Calculated properties

* Fe3Co4Ge2 in P-3m1: r2SCAN meta-GGA heat of formation -0.19 eV per atom
* Ga4SnSb2Te in I-4: HSE06 hybrid DFT heat of formation -0.22 eV per atom
* Hf5Hg3 in P4/mmm: r2SCAN meta-GGA heat of formation -0.15 eV per atom
* La2AlGe2 in Immm: r2SCAN+rVV10 heat of formation -0.80 eV per atom